Simulation summary

orthorhombic Sn2GeSiO8 (space group Cmm2) by SevenNet-l3i5 (machine-learned potential) -> bulk modulus 198 GPa
Sn2CSi (space group P3m1), +1.2% uniaxial strain along [0001] by DFT-r2SCAN -> density of states within about 0.2 eV of the Fermi level 0.146 states/eV per atom
Heusler MnPd2Ge (space group Fm-3m), -1.5% biaxial strain in the (001) plane by DFT-PBEsol -> density 9.860 g/cm³, mean distance to the nearest neighbour 2.652 Å, shortest distance from Pd to its first shell of neighbours 2.652 Å, longest distance from Pd to its first shell of neighbours 2.652 Å, strain normal to the (001) plane 3.045 %
tetragonal NbTeF2 (space group P4/mmm), +2.4% (001) biaxial strain by MACE-MPA-0 (machine-learned potential) -> lowest optical phonon at the zone centre (negative if imaginary) -128.7 cm⁻¹